Relaxed structures from a DFT study of these cases:
- (cyclopentadienyl)trimethoxohafnium adsorbed on a full inhibitor layer of butanethiol (bound by BuSH + OH* → C4H9S* + H2O; 3.3 per nm²) on amorphous HfO2 with 6.7 OH per nm²
- the reaction [C4H9S]* + HfCp(OMe)3 → OMe* + [C4H9S]Hf(C5H5)(OMe)2 (HfCp(OMe)3 = (cyclopentadienyl)trimethoxohafnium) at a full inhibitor layer of butanethiol (bound by BuSH + OH* → C4H9S* + H2O; 3.3 per nm²) on amorphous HfO2 with 6.7 OH per nm²
- the reaction O-H* + HfCp(OMe)3 → O-Hf(C5H5)(OMe)2* + MeOH (HfCp(OMe)3 = (cyclopentadienyl)trimethoxohafnium) at a full inhibitor layer of butanethiol (bound by BuSH + OH* → C4H9S* + H2O; 3.3 per nm²) on amorphous HfO2 with 6.7 OH per nm²
- the reaction O-H* + HfCp(OMe)3 → O-Hf(OMe)3* + CpH (HfCp(OMe)3 = (cyclopentadienyl)trimethoxohafnium) at a full inhibitor layer of butanethiol (bound by BuSH + OH* → C4H9S* + H2O; 3.3 per nm²) on amorphous HfO2 with 6.7 OH per nm²
- (cyclopentadienyl)trimethoxohafnium adsorbed on a full inhibitor layer of butanethiol (bound by BuSH + OH* → C4H9S* + H2O; 3.3 per nm²), less one molecule per cell, on amorphous HfO2 with 6.7 OH per nm²
- the reaction O-H* + HfCp(OMe)3 → O-Hf(C5H5)(OMe)2* + MeOH (HfCp(OMe)3 = (cyclopentadienyl)trimethoxohafnium) at a full inhibitor layer of butanethiol (bound by BuSH + OH* → C4H9S* + H2O; 3.3 per nm²), less one molecule per cell, on amorphous HfO2 with 6.7 OH per nm²
- the reaction O-H* + HfCp(OMe)3 → O-Hf(OMe)3* + CpH (HfCp(OMe)3 = (cyclopentadienyl)trimethoxohafnium) at a full inhibitor layer of butanethiol (bound by BuSH + OH* → C4H9S* + H2O; 3.3 per nm²), less one molecule per cell, on amorphous HfO2 with 6.7 OH per nm²
- the reaction [C4H9S]* + HfCp(OMe)3 → OMe* + [C4H9S]Hf(C5H5)(OMe)2 (HfCp(OMe)3 = (cyclopentadienyl)trimethoxohafnium) at a full inhibitor layer of butanethiol (bound by BuSH + OH* → C4H9S* + H2O; 3.3 per nm²), less one molecule per cell, on amorphous HfO2 with 6.7 OH per nm²

They can include metastable forms and reference structures, such as a clean host or a free molecule. Learned potentials proposed many of the starting structures, and made any amorphous part.

A slab (C20H52Hf29O63S3), relaxed in r2SCAN+rVV10 with the first 49 atoms held:
167
Lattice="11.0452 0 0 -0.3012 10.8186 0 0 0 32.5" pbc="T T F"
H 3.936 6.808 6
O 4.147 7.473 6.655
H 0.503 1.544 7.021
H 2.618 3.776 7.005
O 1.034 0.885 7.479
O 1.971 3.436 7.627
H 6.892 8.544 7.691
O 1.544 9.102 7.869
O 9.528 8.735 8.066
Hf 3.057 7.979 8.209
H 4.377 10.627 8.22
O 2.018 6.307 8.3
O 4.565 9.685 8.312
O 6.901 8.257 8.61
Hf -0.088 9.996 8.559
O 10.165 4.413 8.75
Hf 2.333 1.742 8.914
O 4.261 1.958 8.916
Hf 1.026 4.792 8.981
H 6.879 6.044 8.958
O 9.872 0.572 9.287
O 6.962 5.309 9.578
O 7.571 2.533 9.751
Hf 8.725 8.243 9.782
O 1.72 0.124 9.932
Hf 5.617 9.168 10.042
O 1.548 3.061 10.13
Hf 8.717 4.309 10.109
O 3.958 7.954 10.117
Hf 5.618 2.347 10.356
O 9.403 6.454 10.389
O 10.53 9.066 10.431
O 5.564 0.263 10.567
Hf 8.797 1.012 10.78
O 7.66 9.826 10.836
O 0.983 5.385 10.872
O 5.046 4.194 10.951
O 6.887 7.56 10.973
O 9.74 2.813 11.216
Hf 6.206 5.764 11.69
O 1.466 8.172 11.661
Hf 0.733 10.249 11.7
Hf -0.152 6.857 11.828
Hf 0.517 3.438 11.92
O 7.726 4.499 11.956
O 4.279 2.079 12.061
O 6.846 1.814 12.203
Hf 3.387 7.977 12.179
O 5.192 9.052 12.168
O 9.961 0.187 12.262
O 1 1.499 12.353
O 4.167 6.146 12.352
O 10.281 5.029 12.6
O 2.798 10.187 12.594
Hf 5.129 0.316 12.685
Hf 7.366 8.713 12.748
Hf 4.023 3.966 12.794
O 9.384 8.108 12.802
O 2.042 4.149 13.19
O 6.783 6.877 13.413
Hf 7.367 3.183 13.607
O 5.773 4.398 13.603
O 6.653 10.452 13.559
O 0.413 9.888 13.701
O 0.404 6.839 13.9
Hf 10.765 1.062 13.984
O -0.033 3.132 14.246
O 8.824 1.781 14.298
O 3.061 8.071 14.259
O 3.801 2.802 14.542
Hf 10.289 5.124 14.579
O 4.41 0.163 14.652
Hf 10.133 8.6 14.741
Hf 2.218 10.076 14.737
O 8.292 4.74 14.777
O 7.883 8.696 14.931
O 1.567 1.139 15.025
O 6.438 1.949 15.066
Hf 1.923 3.295 15.132
Hf 7.877 0.25 15.176
Hf 7.495 6.631 15.274
Hf 1.932 6.806 15.382
H 4.924 7.545 15.377
O 9.569 10.527 15.358
O 3.327 5.235 15.545
O 9.513 6.822 15.587
O 0.836 5.013 15.843
O 0.918 8.59 15.796
Hf 4.602 1.717 16.006
O 5.502 7.054 15.987
O 2.767 2.537 16.895
H 8.098 3.631 16.967
O 5.16 3.569 17.078
Hf 4.467 5.59 17.148
H 6.116 3.542 17.198
O 2.958 7.16 17.163
H 10.34 2.685 17.301
S 3.118 10.389 17.251
S 6.794 0.687 17.442
H 10.016 5.218 17.44
H 1.154 0.327 17.474
H 3.065 8.074 17.485
H 2.859 3.233 17.587
S 7.194 5.754 17.692
C 8.171 4.218 17.888
H 1.976 5.015 18.085
H 1.017 8.662 18.059
C 10.487 3.259 18.229
C 9.63 4.522 18.189
C 1.566 10.719 18.182
H 0.494 3.547 18.255
O 2.848 4.673 18.323
H 7.016 9.396 18.475
H 10.031 10.092 18.555
H 7.722 3.639 18.698
H 9.959 7.615 18.764
C 1.019 9.447 18.816
C 6.439 10.271 18.784
H 2.089 0.668 18.927
H 5.391 9.977 18.867
H 9.707 5.048 19.146
H 5.892 7.694 19.105
H 3.864 2.088 19.194
O 4.541 6.139 19.266
C 10.632 9.595 19.328
H 9.172 1.992 19.407
C 10.192 2.379 19.431
H 10.865 1.522 19.462
H 1.677 9.113 19.628
C 10.018 8.241 19.659
C 5.357 7.133 19.869
H 8.37 0.048 20.041
H 6.008 3.495 19.957
C 7.279 0.026 20.091
H 9.006 8.339 20.062
H 6.946 1.065 20.192
C 3.998 2.563 20.154
H 10.605 10.247 20.208
H 10.325 2.947 20.356
H 10.625 7.707 20.395
H 4.73 7.812 20.449
O 1.253 5.031 20.478
Hf 3.222 4.956 20.451
H 6.102 6.677 20.531
C 5.139 3.291 20.566
H 4.388 10.107 20.857
H 2.085 2.117 21.208
C 3.067 2.568 21.22
H 10.418 5.396 21.226
H 6.689 8.997 21.176
C 6.52 10.069 21.327
C 0.396 5.211 21.572
C 5.063 10.34 21.685
O 3.35 6.328 21.821
H 5.221 0.576 21.929
C 4.917 3.748 21.882
H 0.374 4.319 22.214
H 0.712 6.063 22.187
H 7.155 10.355 22.172
C 3.633 3.305 22.287
H 5.591 4.358 22.466
H 4.744 9.748 22.545
H 4.868 7.249 22.862
C 3.875 6.806 23.016
H 3.16 3.516 23.236
H 3.226 7.58 23.438
H 3.976 6.004 23.759

A slab (C20H52Hf29O63S3), relaxed in r2SCAN+rVV10 with the first 49 atoms held:
167
Lattice="11.0452 0 0 -0.3012 10.8186 0 0 0 32.5" pbc="T T F"
H 3.936 6.808 6
O 4.147 7.473 6.655
H 0.503 1.544 7.021
H 2.618 3.776 7.005
O 1.034 0.885 7.479
O 1.971 3.436 7.627
H 6.892 8.544 7.691
O 1.544 9.102 7.869
O 9.528 8.735 8.066
Hf 3.057 7.979 8.209
H 4.377 10.627 8.22
O 2.018 6.307 8.3
O 4.565 9.685 8.312
O 6.901 8.257 8.61
Hf -0.088 9.996 8.559
O 10.165 4.413 8.75
Hf 2.333 1.742 8.914
O 4.261 1.958 8.916
Hf 1.026 4.792 8.981
H 6.879 6.044 8.958
O 9.872 0.572 9.287
O 6.962 5.309 9.578
O 7.571 2.533 9.751
Hf 8.725 8.243 9.782
O 1.72 0.124 9.932
Hf 5.617 9.168 10.042
O 1.548 3.061 10.13
Hf 8.717 4.309 10.109
O 3.958 7.954 10.117
Hf 5.618 2.347 10.356
O 9.403 6.454 10.389
O 10.53 9.066 10.431
O 5.564 0.263 10.567
Hf 8.797 1.012 10.78
O 7.66 9.826 10.836
O 0.983 5.385 10.872
O 5.046 4.194 10.951
O 6.887 7.56 10.973
O 9.74 2.813 11.216
Hf 6.206 5.764 11.69
O 1.466 8.172 11.661
Hf 0.733 10.249 11.7
Hf -0.152 6.857 11.828
Hf 0.517 3.438 11.92
O 7.726 4.499 11.956
O 4.279 2.079 12.061
O 6.846 1.814 12.203
Hf 3.387 7.977 12.179
O 5.192 9.052 12.168
O 9.964 0.189 12.262
O 1.002 1.5 12.355
O 4.168 6.146 12.351
O 10.284 5.029 12.605
O 2.797 10.186 12.591
Hf 5.135 0.318 12.682
Hf 7.37 8.71 12.747
Hf 4.022 3.967 12.795
O 9.386 8.108 12.803
O 2.04 4.147 13.194
O 6.788 6.874 13.415
Hf 7.368 3.184 13.605
O 5.773 4.398 13.603
O 6.658 10.451 13.551
O 0.414 9.886 13.702
O 0.401 6.842 13.906
Hf 10.772 1.063 13.987
O 8.829 1.783 14.292
O -0.029 3.133 14.255
O 3.052 8.07 14.256
O 3.799 2.807 14.546
O 4.412 0.168 14.64
Hf 10.29 5.124 14.586
Hf 10.136 8.6 14.748
Hf 2.221 10.08 14.73
O 8.293 4.74 14.777
O 7.886 8.697 14.93
O 1.574 1.14 15.028
O 6.435 1.949 15.054
Hf 1.925 3.3 15.14
Hf 7.887 0.247 15.166
Hf 7.498 6.629 15.276
Hf 1.924 6.816 15.39
H 4.929 7.547 15.369
O 9.574 10.529 15.362
O 3.315 5.234 15.54
O 9.513 6.821 15.592
O 0.917 8.6 15.813
O 0.832 5.014 15.862
Hf 4.603 1.716 16.001
O 5.504 7.053 15.981
O 2.766 2.523 16.91
H 7.964 3.574 16.92
H 10.181 2.565 17.081
O 5.136 3.571 17.079
Hf 4.457 5.6 17.141
O 2.978 7.196 17.143
H 6.088 3.536 17.227
S 3.19 10.35 17.213
S 6.796 0.718 17.408
H 3.143 8.135 17.367
H 9.97 5.064 17.464
H 2.886 3.206 17.604
H 0.833 10.398 17.576
S 7.187 5.727 17.692
C 8.074 4.133 17.855
H 1.918 4.958 17.946
C 10.34 3.023 18.069
H 0.362 3.257 18.137
C 9.551 4.328 18.156
C 1.685 10.553 18.238
O 2.794 4.726 18.288
H 10.035 9.505 18.347
H 5.944 9.498 18.537
H 1.965 0.771 18.578
H 7.585 3.571 18.655
H 10.624 7.892 18.739
C 6.528 10.375 18.81
H 10.575 1.107 19.049
H 1.952 8.567 19.027
H 7.569 10.076 18.959
H 8.932 1.73 19.11
C 9.985 2.018 19.156
H 9.669 4.762 19.15
O 4.511 6.19 19.238
H 6.138 7.469 19.248
C 10.286 8.836 19.176
C 1.674 9.56 19.394
H 4.585 2.723 19.469
H 9.365 8.636 19.729
C 5.235 7.26 19.823
H 5.182 0.348 19.927
H 4.603 8.153 19.862
C 6.266 0.236 20.049
H 6.67 1.252 20.119
H 10.183 2.44 20.147
C 0.316 9.427 20.084
H 2.442 9.849 20.122
O 0.981 5.37 20.167
H 2.101 2.247 20.374
C 4.175 3.06 20.411
Hf 2.939 5.274 20.378
H -0.008 10.398 20.475
H 10.244 6.307 20.584
H 5.539 7.006 20.844
C 2.868 2.812 20.886
H 0.447 8.774 20.953
C -0.001 5.756 21.089
H 5.838 4.275 21.256
H 5.905 9.291 21.295
C 4.835 3.885 21.352
C 6.267 10.321 21.351
O 2.937 6.84 21.514
H 7.354 10.258 21.483
H 10.595 4.878 21.574
H 0.413 6.405 21.872
C 2.713 3.493 22.118
H 3.52 8.723 22.089
H 4.853 0.277 22.428
C 3.934 4.152 22.407
C 5.937 0.204 22.547
C 3.261 7.746 22.514
H 6.316 1.224 22.647
H 1.818 3.517 22.722
H 4.119 7.402 23.108
H 2.415 7.892 23.196
H 4.128 4.772 23.269
H 5.839 10.493 23.479

A slab (C12H38Hf28O60S3), relaxed in r2SCAN+rVV10 with the first 49 atoms held:
141
Lattice="11.0452 0 0 -0.3012 10.8186 0 0 0 30" pbc="T T F"
H 3.936 6.808 6
O 4.147 7.473 6.655
H 0.503 1.544 7.021
H 2.618 3.776 7.005
O 1.034 0.885 7.479
O 1.971 3.436 7.627
H 6.892 8.544 7.691
O 1.544 9.102 7.87
O 9.528 8.735 8.066
Hf 3.057 7.979 8.209
H 4.377 10.627 8.22
O 2.018 6.307 8.3
O 4.565 9.685 8.312
O 6.901 8.257 8.61
Hf -0.088 9.996 8.559
O 10.165 4.413 8.75
Hf 2.333 1.742 8.914
O 4.261 1.958 8.916
Hf 1.026 4.792 8.981
H 6.879 6.044 8.958
O 9.872 0.572 9.287
O 6.962 5.309 9.578
O 7.571 2.533 9.751
Hf 8.725 8.243 9.782
O 1.72 0.124 9.932
Hf 5.617 9.168 10.042
O 1.548 3.061 10.13
Hf 8.717 4.309 10.109
O 3.958 7.954 10.117
Hf 5.618 2.347 10.356
O 9.403 6.454 10.389
O 10.53 9.066 10.431
O 5.564 0.263 10.567
Hf 8.797 1.012 10.78
O 7.66 9.826 10.836
O 0.983 5.385 10.872
O 5.046 4.194 10.951
O 6.887 7.56 10.973
O 9.74 2.813 11.216
Hf 6.206 5.764 11.69
O 1.466 8.172 11.661
Hf 0.733 10.249 11.7
Hf -0.152 6.857 11.828
Hf 0.517 3.438 11.92
O 7.726 4.499 11.956
O 4.279 2.079 12.061
O 6.846 1.814 12.203
Hf 3.387 7.977 12.179
O 5.192 9.052 12.168
O 9.968 0.19 12.26
O 1.005 1.501 12.36
O 4.177 6.15 12.358
O 10.28 5.03 12.609
O 2.801 10.188 12.589
Hf 5.13 0.316 12.683
Hf 7.374 8.714 12.736
Hf 4.024 3.962 12.804
O 9.395 8.118 12.795
O 2.038 4.128 13.184
O 6.816 6.87 13.401
O 6.662 10.448 13.535
Hf 7.38 3.183 13.599
O 5.775 4.391 13.615
O 0.426 9.899 13.709
O 0.396 6.847 13.902
Hf 10.778 1.073 13.994
O 8.84 1.794 14.284
O -0.027 3.141 14.268
O 3.046 8.07 14.262
O 3.792 2.763 14.532
O 4.424 0.145 14.647
Hf 10.28 5.126 14.59
Hf 10.133 8.609 14.735
Hf 2.225 10.085 14.743
O 8.277 4.742 14.822
O 7.895 8.706 14.913
O 6.458 1.915 15.032
O 1.574 1.161 15.063
Hf 1.935 3.315 15.144
Hf 7.882 0.251 15.152
H 4.889 7.538 15.202
Hf 7.495 6.662 15.273
O 3.308 5.21 15.393
Hf 1.898 6.822 15.402
O 9.578 10.533 15.351
O 9.516 6.834 15.6
O 0.829 5.032 15.846
O 5.471 7.084 15.839
O 0.917 8.595 15.81
Hf 4.63 1.703 15.996
O 5.367 3.576 16.825
H 6.329 3.56 16.768
O 2.872 2.693 16.941
Hf 4.514 5.498 16.913
H 8.139 3.893 17.231
O 3.014 7.101 17.157
S 3.099 10.422 17.233
S 6.78 0.511 17.42
H 3.138 8.023 17.447
H 1.195 0.501 17.499
H 10.489 3.231 17.637
H 3.017 3.298 17.698
H 9.885 5.64 17.81
S 7.047 5.987 17.758
H 5.616 9.141 17.867
C 8.083 4.519 18.13
H 0.832 8.845 18.058
C 1.89 0.02 18.191
H 7.341 9.248 18.254
C 6.376 9.754 18.351
O 3.591 4.824 18.548
C 9.495 4.92 18.536
C 10.439 3.721 18.62
H 10.026 10.439 18.735
H 0.405 4.091 18.815
C 0.963 9.607 18.829
H 2.182 0.761 18.939
H 7.574 3.953 18.912
H 2.943 5.367 19.002
H 9.72 7.99 19.047
H 4.741 7.56 19.195
H 9.119 2.18 19.415
H 9.46 5.435 19.502
C 10.651 9.904 19.462
H 1.639 9.191 19.584
C 10.045 2.699 19.677
H 10.821 1.941 19.789
C 6.049 10.008 19.814
C 9.939 8.633 19.905
H 5.12 10.588 19.874
C 4.676 7.897 20.231
H 6.838 10.631 20.247
H 3.762 8.488 20.328
H -0.271 10.579 20.316
H 8.993 8.856 20.404
H 6.8 8.102 20.493
H 9.901 3.179 20.649
H 10.555 8.058 20.601
C 5.901 8.715 20.618
H 4.579 7.004 20.852
H 5.844 8.971 21.68

A slab (C12H38Hf28O60S3), relaxed in r2SCAN+rVV10 with the first 49 atoms held:
141
Lattice="11.0452 0 0 -0.3012 10.8186 0 0 0 30" pbc="T T F"
H 3.936 6.808 6
O 4.147 7.473 6.655
H 0.503 1.544 7.021
H 2.618 3.776 7.005
O 1.034 0.885 7.479
O 1.971 3.436 7.627
H 6.892 8.544 7.691
O 1.544 9.102 7.87
O 9.528 8.735 8.066
Hf 3.057 7.979 8.209
H 4.377 10.627 8.22
O 2.018 6.307 8.3
O 4.565 9.685 8.312
O 6.901 8.257 8.61
Hf -0.088 9.996 8.559
O 10.165 4.413 8.75
Hf 2.333 1.742 8.914
O 4.261 1.958 8.916
Hf 1.026 4.792 8.981
H 6.879 6.044 8.958
O 9.872 0.572 9.287
O 6.962 5.309 9.578
O 7.571 2.533 9.751
Hf 8.725 8.243 9.782
O 1.72 0.124 9.932
Hf 5.617 9.168 10.042
O 1.548 3.061 10.13
Hf 8.717 4.309 10.109
O 3.958 7.954 10.117
Hf 5.618 2.347 10.356
O 9.403 6.454 10.389
O 10.53 9.066 10.431
O 5.564 0.263 10.567
Hf 8.797 1.012 10.78
O 7.66 9.826 10.836
O 0.983 5.385 10.872
O 5.046 4.194 10.951
O 6.887 7.56 10.973
O 9.74 2.813 11.216
Hf 6.206 5.764 11.69
O 1.466 8.172 11.661
Hf 0.733 10.249 11.7
Hf -0.152 6.857 11.828
Hf 0.517 3.438 11.92
O 7.726 4.499 11.956
O 4.279 2.079 12.061
O 6.846 1.814 12.203
Hf 3.387 7.977 12.179
O 5.192 9.052 12.168
O 9.966 0.191 12.262
O 1.004 1.5 12.358
O 4.177 6.15 12.352
O 10.279 5.03 12.61
O 2.801 10.186 12.588
Hf 5.131 0.319 12.682
Hf 7.377 8.715 12.736
Hf 4.024 3.962 12.805
O 9.396 8.118 12.798
O 2.038 4.131 13.182
O 6.826 6.868 13.398
O 6.662 10.448 13.536
Hf 7.384 3.182 13.595
O 5.777 4.388 13.616
O 0.425 9.899 13.71
O 0.397 6.843 13.907
Hf 10.777 1.073 13.994
O 8.842 1.797 14.288
O -0.026 3.143 14.264
O 3.04 8.069 14.264
O 3.789 2.762 14.527
O 4.424 0.146 14.646
Hf 10.278 5.125 14.594
Hf 10.132 8.612 14.74
Hf 2.225 10.085 14.741
O 8.274 4.74 14.829
O 7.893 8.707 14.916
O 6.464 1.919 15.033
O 1.572 1.164 15.066
Hf 1.937 3.318 15.141
Hf 7.877 0.252 15.155
H 4.883 7.514 15.157
Hf 7.497 6.664 15.274
O 3.295 5.214 15.394
Hf 1.892 6.822 15.408
O 9.577 10.534 15.352
O 9.516 6.834 15.604
O 5.466 7.083 15.809
O 0.914 8.596 15.816
O 0.819 5.027 15.857
Hf 4.628 1.702 15.997
H 6.32 3.577 16.57
O 5.378 3.589 16.774
O 2.889 2.698 16.942
Hf 4.52 5.509 16.907
H 8.05 3.878 17.227
O 3.018 7.095 17.17
S 3.077 10.432 17.231
S 6.751 0.479 17.419
H 1.195 0.56 17.45
H 3.133 8.019 17.457
H 3.048 3.297 17.7
H 5.575 9.074 17.666
H 10.273 3.017 17.807
S 7.025 5.996 17.758
H 9.868 5.471 17.942
C 7.974 4.476 18.141
H 0.809 8.894 18.102
C 1.867 0.078 18.162
H 7.217 9.201 18.31
C 6.24 9.688 18.274
H 9.965 10.485 18.486
H 1.052 4.528 18.593
O 3.682 4.808 18.569
C 9.373 4.786 18.64
C 10.21 3.52 18.783
C 0.891 9.707 18.826
H 2.168 0.828 18.894
H 7.398 3.908 18.872
H 3.043 5.299 19.088
H 9.667 8.087 19.106
H 1.186 2.939 19.349
C 0.566 3.834 19.282
C 10.535 10.062 19.322
H 9.711 2.812 19.454
H 9.314 5.31 19.6
H 4.783 10.519 19.603
H 4.555 8.046 19.668
H 1.505 9.342 19.658
C 5.67 9.88 19.668
C 9.801 8.849 19.879
H 10.896 0.032 20.081
H 0.534 4.3 20.271
C 5.287 8.552 20.312
H 8.812 9.114 20.26
H 6.397 10.411 20.293
H 6.159 7.892 20.354
H 10.361 8.391 20.699
C 4.698 8.737 21.704
H 3.809 9.371 21.669
H 4.412 7.783 22.149
H 5.418 9.215 22.372

A slab (C20H52Hf29O63S3), relaxed in r2SCAN+rVV10 with the first 49 atoms held:
167
Lattice="11.0452 0 0 -0.3012 10.8186 0 0 0 32.5" pbc="T T F"
H 3.936 6.808 6
O 4.147 7.473 6.655
H 0.503 1.544 7.021
H 2.618 3.776 7.005
O 1.034 0.885 7.479
O 1.971 3.436 7.627
H 6.892 8.544 7.691
O 1.544 9.102 7.869
O 9.528 8.735 8.066
Hf 3.057 7.979 8.209
H 4.377 10.627 8.22
O 2.018 6.307 8.3
O 4.565 9.685 8.312
O 6.901 8.257 8.61
Hf -0.088 9.996 8.559
O 10.165 4.413 8.75
Hf 2.333 1.742 8.914
O 4.261 1.958 8.916
Hf 1.026 4.792 8.981
H 6.879 6.044 8.958
O 9.872 0.572 9.287
O 6.962 5.309 9.578
O 7.571 2.533 9.751
Hf 8.725 8.243 9.782
O 1.72 0.124 9.932
Hf 5.617 9.168 10.042
O 1.548 3.061 10.13
Hf 8.717 4.309 10.109
O 3.958 7.954 10.117
Hf 5.618 2.347 10.356
O 9.403 6.454 10.389
O 10.53 9.066 10.431
O 5.564 0.263 10.567
Hf 8.797 1.012 10.78
O 7.66 9.826 10.836
O 0.983 5.385 10.872
O 5.046 4.194 10.951
O 6.887 7.56 10.973
O 9.74 2.813 11.216
Hf 6.206 5.764 11.69
O 1.466 8.172 11.661
Hf 0.733 10.249 11.7
Hf -0.152 6.857 11.828
Hf 0.517 3.438 11.92
O 7.726 4.499 11.956
O 4.279 2.079 12.061
O 6.846 1.814 12.203
Hf 3.387 7.977 12.179
O 5.192 9.052 12.168
O 9.973 0.189 12.26
O 1.007 1.503 12.357
O 4.176 6.149 12.36
O 10.28 5.03 12.61
O 2.805 10.185 12.594
Hf 5.137 0.318 12.683
Hf 7.378 8.716 12.731
Hf 4.022 3.961 12.805
O 9.396 8.116 12.796
O 2.037 4.127 13.195
O 6.809 6.875 13.395
O 6.669 10.452 13.525
Hf 7.389 3.183 13.586
O 5.777 4.383 13.607
O 0.433 9.899 13.71
O 0.394 6.846 13.912
Hf 10.79 1.078 13.995
O 8.849 1.795 14.279
O -0.022 3.149 14.277
O 3.034 8.067 14.271
O 3.788 2.775 14.544
O 4.426 0.157 14.647
Hf 10.269 5.134 14.594
Hf 10.139 8.607 14.74
Hf 2.236 10.083 14.734
O 8.264 4.75 14.817
O 7.889 8.715 14.913
O 6.472 1.906 15.014
Hf 7.89 0.247 15.142
O 1.579 1.173 15.057
Hf 1.935 3.342 15.162
H 4.849 7.436 15.168
Hf 7.479 6.675 15.268
O 3.258 5.211 15.433
Hf 1.889 6.818 15.43
O 9.586 10.535 15.354
O 9.504 6.839 15.602
O 5.443 7.028 15.824
O 0.907 8.601 15.827
O 0.792 5.036 15.873
Hf 4.648 1.716 15.993
H 6.386 3.591 16.504
O 5.451 3.591 16.735
O 2.974 2.777 16.94
Hf 4.511 5.449 16.97
H 0.994 0.164 17.116
H 8.128 3.987 17.057
O 2.986 7.093 17.212
S 3.032 10.443 17.256
S 6.775 0.529 17.405
H 3.131 8.031 17.433
H 10.343 3.122 17.581
S 7.045 6.021 17.742
H 2.923 2.772 17.912
H 9.898 5.544 17.941
C 8.022 4.502 18.016
H 5.498 9.245 18.015
C 1.369 10.808 17.953
H 9.847 9.941 18.214
H 0.963 8.735 18.305
H 7.233 9.272 18.36
C 6.307 9.846 18.434
H 1.748 0.924 18.507
C 10.247 3.526 18.599
H 1.112 4.534 18.574
C 9.402 4.79 18.563
H 7.453 3.854 18.682
O 3.952 4.987 18.773
C 0.84 9.688 18.829
H 9.732 2.753 19.182
C 0.568 3.809 19.188
C 10.406 9.881 19.156
H 1.179 2.911 19.266
H 9.971 7.788 19.514
H 9.322 5.213 19.571
H 10.56 0.026 19.657
H 3.024 6.668 19.671
H 1.422 9.631 19.756
H 5.505 0.166 19.869
O 3.537 2.461 19.864
C 6.001 10.234 19.871
C 9.854 8.752 20.017
H 3.326 0.433 20.145
H 0.477 4.221 20.195
H 4.694 8.575 20.233
H 8.791 8.883 20.23
H 6.658 2.777 20.342
H 6.795 5.484 20.25
H 6.88 10.715 20.316
C 3.047 1.382 20.617
Hf 3.922 4.283 20.618
O 3.221 6.541 20.614
H 1.951 1.416 20.697
H 6.35 8.271 20.702
C 5.566 9.038 20.707
C 6.331 4.885 21.019
H 10.38 8.695 20.974
C 6.258 3.474 21.066
H 1.233 6.745 21.211
H 2.246 8.216 21.348
C 2.225 7.129 21.453
H 3.439 1.378 21.643
O 2.35 4.215 21.765
C 5.634 5.393 22.143
C 5.224 9.434 22.137
H 4.435 10.191 22.148
C 5.523 3.114 22.224
H 5.492 6.438 22.37
H 5.295 2.106 22.535
H 2.474 6.855 22.475
H 6.093 9.856 22.649
H 0.838 3.156 22.663
H 4.872 8.584 22.725
C 1.599 3.913 22.89
C 5.149 4.299 22.892
H 1.077 4.804 23.263
H 2.225 3.525 23.705
H 4.56 4.36 23.794
